DFT results

Calculations on the (100) surface plane of orthorhombic Ag2S [Cmcm] (7.0 Å film) with PET-OMat-S+D3(BJ) (machine-learned potential) yield a surface energy of 0.68 J/m².
With MACE-MPA-0 (machine-learned potential), we obtain for the (100) surface of Ca3Au [Pnma] (11.7 Å film) a surface energy of 0.53 J/m².
Experimentally, Pd (fcc, Fm-3m) has a mean surface energy of 2.1 J/m². With LDA, we obtain for the (001) surface plane of face-centered cubic Pd (11.7 Å film) (remark: doubtful: it includes the strain energy of another functional's geometry) a surface energy of 2.20 J/m².
Calculations on the (100) surface plane of orthorhombic B2Fe [Pnma] (4.8 Å film) with vdW-DF-cx (remark: doubtful: it includes the strain energy of another functional's geometry) yield a surface energy of 3.24 J/m².